Within DFT (PBE), a neutral C interstitial in hexagonal Ta5Si3 (P63/mcm) (32-atom cell, Ta-rich) (remark: doubtful: it includes the strain energy of another functional's geometry) is found to have an energy of formation of -2.79 eV. Within PBE+D3, a neutral Al-on-Te antisite (AlTe) in CuAlTe2 (R-3m, No. 166) (pure-element reservoirs, 28-atom supercell) (remark: doubtful: it includes the strain energy of another functional's geometry) is found to have an energy of formation of 1.36 eV.